Computed values

- HgAuUTe₃ (space group No. 63): r2SCAN+rVV10 magnetic moment 0.3 μB/atom